r2SCAN gives the V 2p photoelectron line of A15 V3Ir (Pm-3n) (reference: vanadium, in space group 229) a core-electron binding energy (CEBE) measured from the Fermi level of 512.74 eV, a XPS binding energy shift of 0.64 eV, an initial-state shift of 0.56 eV and a final-state contribution to the core-level shift of 0.08 eV.
HSE06 predicts that the Zr 3d5/2 photoelectron line of ZrSn2 (Fddd) has a core-electron binding energy (CEBE) measured from the Fermi level of 178.28 eV.
HSE06 gives the Ca 2p3/2 core level of CaPd2P2 (I4/mmm) a core-electron binding energy (CEBE) measured from the Fermi level of 344.90 eV.
r2SCAN gives the N 1s core level of AlTi7N8 (Fm-3m) (reference: TiN, in space group 225) a core-electron binding energy (CEBE) measured from the Fermi level of 397.15 eV, a XPS binding energy shift of -0.02 eV, an initial-state shift of -0.12 eV and a final-state contribution to the core-level shift of 0.10 eV.
r2SCAN predicts that the Nb 3d photoelectron line of Sr7Nb6O21 (R-3) (reference: niobium, in space group 229) has a core-electron binding energy (CEBE) measured from the Fermi level of 205.69 eV, a XPS binding energy shift of 3.39 eV, an initial-state shift of 3.21 eV and a final-state contribution to the core-level shift of 0.18 eV.
r2SCAN predicts that the Co 2p core level of CoSn2 (I4/mcm) (reference: CoTe2, in space group 164) has a core-electron binding energy (CEBE) measured from the Fermi level of 777.88 eV, a XPS binding energy shift of -0.18 eV, an initial-state shift of 0.07 eV and a final-state contribution to the core-level shift of -0.25 eV.
r2SCAN predicts that the Pd 3d photoelectron line of MoSi2-type Ti2Pd (reference: palladium, in space group 225) has a core-electron binding energy (CEBE) measured from the Fermi level of 336.89 eV, a XPS binding energy shift of 1.81 eV, an initial-state shift of 1.41 eV and a final-state contribution to the core-level shift of 0.40 eV.
r2SCAN gives the Ni 2p photoelectron line of NbNiGe (Pnma) (reference: NiAl, in space group 221) a core-electron binding energy (CEBE) measured from the Fermi level of 852.66 eV, a XPS binding energy shift of -0.14 eV, an initial-state shift of 0.03 eV and a final-state contribution to the core-level shift of -0.17 eV.
r2SCAN predicts that the Cu 2p photoelectron line of Cu3Si (Pmm2) (reference: copper, in space group 225) has a core-electron binding energy (CEBE) measured from the Fermi level of 933.35 eV, a XPS binding energy shift of 0.65 eV, an initial-state shift of 0.68 eV and a final-state contribution to the core-level shift of -0.03 eV.
r2SCAN predicts that the Zr 3d photoelectron line of Zr3Zn3N (Fd-3m) (reference: zirconium, in space group 194) has a core-electron binding energy (CEBE) measured from the Fermi level of 178.85 eV, a XPS binding energy shift of 0.05 eV, an initial-state shift of 0.02 eV and a final-state contribution to the core-level shift of 0.03 eV.
HSE06 gives the Ta 4f7/2 core level of TiTaC2 (P4/mmm) a core-electron binding energy (CEBE) measured from the Fermi level of 23.21 eV.
r2SCAN predicts that the Pd 3d core level of D022 NbPd3 (I4/mmm) (reference: palladium, in space group 225) has a core-electron binding energy (CEBE) measured from the Fermi level of 336.44 eV, a XPS binding energy shift of 1.36 eV, an initial-state shift of 0.87 eV and a final-state contribution to the core-level shift of 0.49 eV.